DFT results

GaGeTe (R-3m), temperature: 300, grain: 50 by Boltzmann equation in PET-MAD, on a structure that the potential relaxed and DFT didn't => mean lattice thermal conductivity κ$_{L}$ at 300 K (BTE, machine learning potential) 16.03 W/(m·K), largest principal value of the lattice thermal conductivity tensor at 300 K (machine learning interatomic potential, phonon BTE) 22.80 W/(m·K), smallest principal value of the MLIP-based BTE lattice thermal conductivity tensor at 300 K 2.49 W/(m·K), κ$_{L}$,max/κ$_{L}$,min at 300 K (MLIP, BTE) 9.14, Tr(κ$_{L}$)/3 of the isotope-pure crystal at 300 K from the phonon Boltzmann equation with an ML interatomic potential 17.02 W/(m·K), mean relative phonon linewidth at 300 K (BTE, machine-learning potential) 0.55 %
ZnLaSbO (P4/nmm), temperature: 300 by Boltzmann equation in PET-MAD, on a structure that the potential relaxed and DFT didn't => mean lattice thermal conductivity κ$_{L}$ at 300 K (BTE, machine learning potential) 2.96 W/(m·K), largest principal value of the lattice thermal conductivity tensor at 300 K (machine learning interatomic potential, phonon BTE) 3.79 W/(m·K), smallest principal value of the MLIP-based BTE lattice thermal conductivity tensor at 300 K 1.30 W/(m·K), κ$_{L}$,max/κ$_{L}$,min at 300 K (MLIP, BTE) 2.93, Tr(κ$_{L}$)/3 of the isotope-pure crystal at 300 K from the phonon Boltzmann equation with an ML interatomic potential 2.97 W/(m·K), mean relative phonon linewidth at 300 K (BTE, machine-learning potential) 2.87 %
chromium(II,III) fluoride (Cr$_{2}$F$_{5}$) (C2/c), temperature: 300 by Boltzmann equation in PET-OMat, on a structure that the potential relaxed and DFT didn't (remark: without scattering by spins) => mean lattice thermal conductivity κ$_{L}$ at 300 K (BTE, machine learning potential) 3.16 W/(m·K), largest principal value of the lattice thermal conductivity tensor at 300 K (machine learning interatomic potential, phonon BTE) 4.18 W/(m·K), smallest principal value of the MLIP-based BTE lattice thermal conductivity tensor at 300 K 1.83 W/(m·K), κ$_{L}$,max/κ$_{L}$,min at 300 K (MLIP, BTE) 2.28, Tr(κ$_{L}$)/3 of the isotope-pure crystal at 300 K from the phonon Boltzmann equation with an ML interatomic potential 3.17 W/(m·K), lattice thermal conductivity κ$_{a}$ at 300 K (Boltzmann transport, ML potential) 1.86 W/(m·K)
K2ZnV2O7 (P-421m), temperature: 300 by Boltzmann equation in PET-MAD, on a structure that the potential relaxed and DFT didn't => mean lattice thermal conductivity κ$_{L}$ at 300 K (BTE, machine learning potential) 0.87 W/(m·K), largest principal value of the lattice thermal conductivity tensor at 300 K (machine learning interatomic potential, phonon BTE) 1.01 W/(m·K), smallest principal value of the MLIP-based BTE lattice thermal conductivity tensor at 300 K 0.57 W/(m·K), κ$_{L}$,max/κ$_{L}$,min at 300 K (MLIP, BTE) 1.77, Tr(κ$_{L}$)/3 of the isotope-pure crystal at 300 K from the phonon Boltzmann equation with an ML interatomic potential 0.87 W/(m·K), mean relative phonon linewidth at 300 K (BTE, machine-learning potential) 6.68 %
TlAgZn2As2Se6 (I222), temperature: 300 by Boltzmann equation in PET-MAD, on a structure that the potential relaxed and DFT didn't => mean lattice thermal conductivity κ$_{L}$ at 300 K (BTE, machine learning potential) 0.43 W/(m·K), largest principal value of the lattice thermal conductivity tensor at 300 K (machine learning interatomic potential, phonon BTE) 0.46 W/(m·K), smallest principal value of the MLIP-based BTE lattice thermal conductivity tensor at 300 K 0.38 W/(m·K), κ$_{L}$,max/κ$_{L}$,min at 300 K (MLIP, BTE) 1.21, Tr(κ$_{L}$)/3 of the isotope-pure crystal at 300 K from the phonon Boltzmann equation with an ML interatomic potential 0.43 W/(m·K), mean relative phonon linewidth at 300 K (BTE, machine-learning potential) 3.55 %
Sn$_{2}$HfO$_{6}$ (P4$_{2}$/mnm), temperature: 300 by Boltzmann equation in PET-MAD, on a structure that the potential relaxed and DFT didn't => mean lattice thermal conductivity κ$_{L}$ at 300 K (BTE, machine learning potential) 25.42 W/(m·K), largest principal value of the lattice thermal conductivity tensor at 300 K (machine learning interatomic potential, phonon BTE) 26.90 W/(m·K), smallest principal value of the MLIP-based BTE lattice thermal conductivity tensor at 300 K 24.68 W/(m·K), κ$_{L}$,max/κ$_{L}$,min at 300 K (MLIP, BTE) 1.09, Tr(κ$_{L}$)/3 of the isotope-pure crystal at 300 K from the phonon Boltzmann equation with an ML interatomic potential 26.12 W/(m·K), mean relative phonon linewidth at 300 K (BTE, machine-learning potential) 0.89 %
SnYNaTe$_{3}$ (Imm2), temperature: 300 by Boltzmann equation in PET-MAD, on a structure that the potential relaxed and DFT didn't => mean lattice thermal conductivity κ$_{L}$ at 300 K (BTE, machine learning potential) 1.33 W/(m·K), largest principal value of the lattice thermal conductivity tensor at 300 K (machine learning interatomic potential, phonon BTE) 2.29 W/(m·K), smallest principal value of the MLIP-based BTE lattice thermal conductivity tensor at 300 K 0.68 W/(m·K), κ$_{L}$,max/κ$_{L}$,min at 300 K (MLIP, BTE) 3.38, Tr(κ$_{L}$)/3 of the isotope-pure crystal at 300 K from the phonon Boltzmann equation with an ML interatomic potential 1.34 W/(m·K), mean relative phonon linewidth at 300 K (BTE, machine-learning potential) 4.32 %
Mg$_{2}$SeS (R$\bar{3}$m), temperature: 300 by Boltzmann equation in PET-MAD, on a structure that the potential relaxed and DFT didn't => mean lattice thermal conductivity κ$_{L}$ at 300 K (BTE, machine learning potential) 5.10 W/(m·K), largest principal value of the lattice thermal conductivity tensor at 300 K (machine learning interatomic potential, phonon BTE) 5.16 W/(m·K), smallest principal value of the MLIP-based BTE lattice thermal conductivity tensor at 300 K 5.07 W/(m·K), κ$_{L}$,max/κ$_{L}$,min at 300 K (MLIP, BTE) 1.02, Tr(κ$_{L}$)/3 of the isotope-pure crystal at 300 K from the phonon Boltzmann equation with an ML interatomic potential 5.24 W/(m·K), mean relative phonon linewidth at 300 K (BTE, machine-learning potential) 2.34 %
MgNaAs (P4/nmm), temperature: 300 by Boltzmann equation in PET-MAD, on a structure that the potential relaxed and DFT didn't => mean lattice thermal conductivity κ$_{L}$ at 300 K (BTE, machine learning potential) 2.38 W/(m·K), largest principal value of the lattice thermal conductivity tensor at 300 K (machine learning interatomic potential, phonon BTE) 2.87 W/(m·K), smallest principal value of the MLIP-based BTE lattice thermal conductivity tensor at 300 K 1.40 W/(m·K), κ$_{L}$,max/κ$_{L}$,min at 300 K (MLIP, BTE) 2.06, Tr(κ$_{L}$)/3 of the isotope-pure crystal at 300 K from the phonon Boltzmann equation with an ML interatomic potential 2.43 W/(m·K), mean relative phonon linewidth at 300 K (BTE, machine-learning potential) 5.85 %
Ta$_{2}$Au$_{3}$Cu$_{3}$Te$_{8}$ (R3m), temperature: 300 by Boltzmann equation in PET-MAD, on a structure that the potential relaxed and DFT didn't => mean lattice thermal conductivity κ$_{L}$ at 300 K (BTE, machine learning potential) 2.02 W/(m·K), Tr(κ$_{L}$)/3 of the isotope-pure crystal at 300 K from the phonon Boltzmann equation with an ML interatomic potential 2.03 W/(m·K), mean relative phonon linewidth at 300 K (BTE, machine-learning potential) 3.17 %, proportion of lattice thermal conductivity due to interband phonon tunnelling at 300 K (Boltzmann transport, machine-learned interatomic potential) 3.16 %, MLIP-BTE ratio of four-phonon to total scattering for heat-conducting modes at T = 300 K 11.5 %, phonon mean-free-path at a normalised accumulated thermal conductivity of 0.5 at 300 K (Peierls–Boltzmann equation, ML interatomic potential) 134.5 nm
Cd$_{4}$TeS$_{3}$ (P$\bar{4}$3m), temperature: 300 by Boltzmann equation in PET-MAD, on a structure that the potential relaxed and DFT didn't => mean lattice thermal conductivity κ$_{L}$ at 300 K (BTE, machine learning potential) 5.35 W/(m·K), largest principal value of the lattice thermal conductivity tensor at 300 K (machine learning interatomic potential, phonon BTE) 5.35 W/(m·K), smallest principal value of the MLIP-based BTE lattice thermal conductivity tensor at 300 K 5.35 W/(m·K), κ$_{L}$,max/κ$_{L}$,min at 300 K (MLIP, BTE) 1.00, Tr(κ$_{L}$)/3 of the isotope-pure crystal at 300 K from the phonon Boltzmann equation with an ML interatomic potential 5.44 W/(m·K), mean relative phonon linewidth at 300 K (BTE, machine-learning potential) 1.63 %
TaAlMg$_{2}$O$_{6}$ (R3), temperature: 300 by Boltzmann equation in PET-MAD, on a structure that the potential relaxed and DFT didn't => mean lattice thermal conductivity κ$_{L}$ at 300 K (BTE, machine learning potential) 8.48 W/(m·K), largest principal value of the lattice thermal conductivity tensor at 300 K (machine learning interatomic potential, phonon BTE) 8.82 W/(m·K), smallest principal value of the MLIP-based BTE lattice thermal conductivity tensor at 300 K 7.80 W/(m·K), κ$_{L}$,max/κ$_{L}$,min at 300 K (MLIP, BTE) 1.13, Tr(κ$_{L}$)/3 of the isotope-pure crystal at 300 K from the phonon Boltzmann equation with an ML interatomic potential 8.53 W/(m·K), mean relative phonon linewidth at 300 K (BTE, machine-learning potential) 1.41 %
RbGaO2 (Pbca), temperature: 300 by Boltzmann equation in PET-MAD, on a structure that the potential relaxed and DFT didn't => mean lattice thermal conductivity κ$_{L}$ at 300 K (BTE, machine learning potential) 1.23 W/(m·K), largest principal value of the lattice thermal conductivity tensor at 300 K (machine learning interatomic potential, phonon BTE) 1.53 W/(m·K), smallest principal value of the MLIP-based BTE lattice thermal conductivity tensor at 300 K 1.07 W/(m·K), κ$_{L}$,max/κ$_{L}$,min at 300 K (MLIP, BTE) 1.44, Tr(κ$_{L}$)/3 of the isotope-pure crystal at 300 K from the phonon Boltzmann equation with an ML interatomic potential 1.23 W/(m·K), mean relative phonon linewidth at 300 K (BTE, machine-learning potential) 5.36 %
lithium iron(III) oxide (LiFeO$_{2}$) (R$\bar{3}$m), temperature: 300, grain: 20 by Boltzmann equation in PET-OMat, on a structure that the potential relaxed and DFT didn't => mean lattice thermal conductivity κ$_{L}$ at 300 K (BTE, machine learning potential) 6.63 W/(m·K), largest principal value of the lattice thermal conductivity tensor at 300 K (machine learning interatomic potential, phonon BTE) 8.15 W/(m·K), smallest principal value of the MLIP-based BTE lattice thermal conductivity tensor at 300 K 3.58 W/(m·K), κ$_{L}$,max/κ$_{L}$,min at 300 K (MLIP, BTE) 2.27, Tr(κ$_{L}$)/3 of the isotope-pure crystal at 300 K from the phonon Boltzmann equation with an ML interatomic potential 6.66 W/(m·K), mean relative phonon linewidth at 300 K (BTE, machine-learning potential) 5.12 %
vanadium(V) oxide (V$_{2}$O$_{5}$) (C2/m), temperature: 300 by Boltzmann equation in PET-MAD, on a structure that the potential relaxed and DFT didn't => mean lattice thermal conductivity κ$_{L}$ at 300 K (BTE, machine learning potential) 4.61 W/(m·K), largest principal value of the lattice thermal conductivity tensor at 300 K (machine learning interatomic potential, phonon BTE) 7.48 W/(m·K), smallest principal value of the MLIP-based BTE lattice thermal conductivity tensor at 300 K 1.90 W/(m·K), κ$_{L}$,max/κ$_{L}$,min at 300 K (MLIP, BTE) 3.93, Tr(κ$_{L}$)/3 of the isotope-pure crystal at 300 K from the phonon Boltzmann equation with an ML interatomic potential 4.62 W/(m·K), mean relative phonon linewidth at 300 K (BTE, machine-learning potential) 3.82 % [lab value: V2O5 (Pmmn): thermal conductivity = 4.4 W/(m K) (298 K)]
Pd$_{2}$Ni$_{2}$Ag$_{6}$LiNaO$_{12}$ (R3), temperature: 300 by Boltzmann equation in PET-MAD, on a structure that the potential relaxed and DFT didn't => mean lattice thermal conductivity κ$_{L}$ at 300 K (BTE, machine learning potential) 8.53 W/(m·K), largest principal value of the lattice thermal conductivity tensor at 300 K (machine learning interatomic potential, phonon BTE) 9.86 W/(m·K), smallest principal value of the MLIP-based BTE lattice thermal conductivity tensor at 300 K 7.86 W/(m·K), κ$_{L}$,max/κ$_{L}$,min at 300 K (MLIP, BTE) 1.25, Tr(κ$_{L}$)/3 of the isotope-pure crystal at 300 K from the phonon Boltzmann equation with an ML interatomic potential 8.74 W/(m·K), mean relative phonon linewidth at 300 K (BTE, machine-learning potential) 1.21 %
Co$_{2}$NiCaO$_{6}$ (Cm), temperature: 300 by Boltzmann equation in PET-MAD, on a structure that the potential relaxed and DFT didn't => mean lattice thermal conductivity κ$_{L}$ at 300 K (BTE, machine learning potential) 30.83 W/(m·K), largest principal value of the lattice thermal conductivity tensor at 300 K (machine learning interatomic potential, phonon BTE) 42.36 W/(m·K), smallest principal value of the MLIP-based BTE lattice thermal conductivity tensor at 300 K 9.80 W/(m·K), κ$_{L}$,max/κ$_{L}$,min at 300 K (MLIP, BTE) 4.32, Tr(κ$_{L}$)/3 of the isotope-pure crystal at 300 K from the phonon Boltzmann equation with an ML interatomic potential 31.70 W/(m·K), mean relative phonon linewidth at 300 K (BTE, machine-learning potential) 0.50 %
BaCsSb (Pnma), temperature: 300 by Boltzmann equation in PET-MAD, on a structure that the potential relaxed and DFT didn't => mean lattice thermal conductivity κ$_{L}$ at 300 K (BTE, machine learning potential) 1.09 W/(m·K), largest principal value of the lattice thermal conductivity tensor at 300 K (machine learning interatomic potential, phonon BTE) 1.45 W/(m·K), smallest principal value of the MLIP-based BTE lattice thermal conductivity tensor at 300 K 0.79 W/(m·K), κ$_{L}$,max/κ$_{L}$,min at 300 K (MLIP, BTE) 1.83, Tr(κ$_{L}$)/3 of the isotope-pure crystal at 300 K from the phonon Boltzmann equation with an ML interatomic potential 1.09 W/(m·K), mean relative phonon linewidth at 300 K (BTE, machine-learning potential) 1.90 %
Mg$_{18}$Se$_{5}$S$_{13}$ (R3m), temperature: 300 by Boltzmann equation in PET-MAD, on a structure that the potential relaxed and DFT didn't => mean lattice thermal conductivity κ$_{L}$ at 300 K (BTE, machine learning potential) 9.23 W/(m·K), largest principal value of the lattice thermal conductivity tensor at 300 K (machine learning interatomic potential, phonon BTE) 9.71 W/(m·K), smallest principal value of the MLIP-based BTE lattice thermal conductivity tensor at 300 K 8.99 W/(m·K), κ$_{L}$,max/κ$_{L}$,min at 300 K (MLIP, BTE) 1.08, Tr(κ$_{L}$)/3 of the isotope-pure crystal at 300 K from the phonon Boltzmann equation with an ML interatomic potential 9.55 W/(m·K), mean relative phonon linewidth at 300 K (BTE, machine-learning potential) 0.70 %
PdSi2O6 (P-31m), temperature: 300 by Boltzmann equation in PET-MAD, on a structure that the potential relaxed and DFT didn't => mean lattice thermal conductivity κ$_{L}$ at 300 K (BTE, machine learning potential) 53.32 W/(m·K), largest principal value of the lattice thermal conductivity tensor at 300 K (machine learning interatomic potential, phonon BTE) 53.87 W/(m·K), smallest principal value of the MLIP-based BTE lattice thermal conductivity tensor at 300 K 53.05 W/(m·K), κ$_{L}$,max/κ$_{L}$,min at 300 K (MLIP, BTE) 1.02, Tr(κ$_{L}$)/3 of the isotope-pure crystal at 300 K from the phonon Boltzmann equation with an ML interatomic potential 55.81 W/(m·K), mean relative phonon linewidth at 300 K (BTE, machine-learning potential) 0.43 %
Co$_{2}$MgAs$_{2}$O$_{8}$ (Cmce), temperature: 300 by Boltzmann equation in PET-OMat, on a structure that the potential relaxed and DFT didn't => mean lattice thermal conductivity κ$_{L}$ at 300 K (BTE, machine learning potential) 6.62 W/(m·K), largest principal value of the lattice thermal conductivity tensor at 300 K (machine learning interatomic potential, phonon BTE) 7.35 W/(m·K), smallest principal value of the MLIP-based BTE lattice thermal conductivity tensor at 300 K 6.04 W/(m·K), κ$_{L}$,max/κ$_{L}$,min at 300 K (MLIP, BTE) 1.22, Tr(κ$_{L}$)/3 of the isotope-pure crystal at 300 K from the phonon Boltzmann equation with an ML interatomic potential 6.63 W/(m·K), mean relative phonon linewidth at 300 K (BTE, machine-learning potential) 2.00 %
HgCaO$_{2}$ (R$\bar{3}$m), temperature: 300 by Boltzmann equation in PET-MAD, on a structure that the potential relaxed and DFT didn't => mean lattice thermal conductivity κ$_{L}$ at 300 K (BTE, machine learning potential) 13.35 W/(m·K), largest principal value of the lattice thermal conductivity tensor at 300 K (machine learning interatomic potential, phonon BTE) 16.47 W/(m·K), smallest principal value of the MLIP-based BTE lattice thermal conductivity tensor at 300 K 11.79 W/(m·K), κ$_{L}$,max/κ$_{L}$,min at 300 K (MLIP, BTE) 1.40, Tr(κ$_{L}$)/3 of the isotope-pure crystal at 300 K from the phonon Boltzmann equation with an ML interatomic potential 13.56 W/(m·K), mean relative phonon linewidth at 300 K (BTE, machine-learning potential) 2.26 %
Mg4VO5 (P-3m1), temperature: 300 by Boltzmann equation in PET-OMat, on a structure that the potential relaxed and DFT didn't => mean lattice thermal conductivity κ$_{L}$ at 300 K (BTE, machine learning potential) 18.17 W/(m·K), largest principal value of the lattice thermal conductivity tensor at 300 K (machine learning interatomic potential, phonon BTE) 20.45 W/(m·K), smallest principal value of the MLIP-based BTE lattice thermal conductivity tensor at 300 K 13.61 W/(m·K), κ$_{L}$,max/κ$_{L}$,min at 300 K (MLIP, BTE) 1.50, Tr(κ$_{L}$)/3 of the isotope-pure crystal at 300 K from the phonon Boltzmann equation with an ML interatomic potential 19.26 W/(m·K), mean relative phonon linewidth at 300 K (BTE, machine-learning potential) 1.15 %
BaKP (Pnma), temperature: 300 by Boltzmann equation in PET-MAD, on a structure that the potential relaxed and DFT didn't => mean lattice thermal conductivity κ$_{L}$ at 300 K (BTE, machine learning potential) 0.78 W/(m·K), largest principal value of the lattice thermal conductivity tensor at 300 K (machine learning interatomic potential, phonon BTE) 0.93 W/(m·K), smallest principal value of the MLIP-based BTE lattice thermal conductivity tensor at 300 K 0.67 W/(m·K), κ$_{L}$,max/κ$_{L}$,min at 300 K (MLIP, BTE) 1.37, Tr(κ$_{L}$)/3 of the isotope-pure crystal at 300 K from the phonon Boltzmann equation with an ML interatomic potential 0.78 W/(m·K), mean relative phonon linewidth at 300 K (BTE, machine-learning potential) 5.02 %